At the ωB97M-V/SMD//B3LYP-D4 level, the third transition state in the aqueous cleavage of the In-As bond of In(OH)2(H2O)-AsH2 (a cluster model of InAs) by water (helped by NH3) (3 further explicit waters, etchant at 1 mol/L, a path on which the metal first binds the new group; at this point: In-N breaks) shows a Wiberg bond index (WBI) for the In-As bond to the departing group of 0.48, a charge of the central In in Knizia's intrinsic atomic orbital scheme of 1.43 e and a net atomic charge of the leaving As from IAO population analysis of 0.29 e.